First-principles data

[r2SCAN+rVV10] clean NiSi(010) (Pnma setting, b the shortest axis), surface Si atom (bonded to 4 Ni and Si, and to In of the adsorbate; level with the adsorbate-free surface's top heavy atom) beside intact adsorbed InCl3, coverage 0.89 per nm² (remark: the thin slab distorts; the surface is metastable, as it has a lower form; partly dissociated, with a bond stretched by over 18%; at best metastable, as a reacted form is lower): min. Si-Ni bond distance = 2.23 angstrom, max. Si-Ni bond distance = 2.40 angstrom, interatomic distance between bonded Si atoms = 2.45 angstrom, distance from surface Si to the bonded In atom of the adsorbate = 2.65 angstrom